First-principles data

DFT (r2SCAN) gives YZrF6 [Fm-3m, No. 225] a mass density of 3.104 g/cc, a mean NN distance of 2.109 angstrom, a unit-cell edge length a of 8.570 angstrom and an average distance from the Y site to its 6 nearest neighbors of 2.187 angstrom.